DFT results

compound; system; method; remark; net spin moment of the cell [μB]; largest spin moment on one atom [μB]
rutile-type SiO₂; arsenic on the silicon site (As_Si), site fraction 1/8; DFT (LDA); doubtful; 0.499; 0.153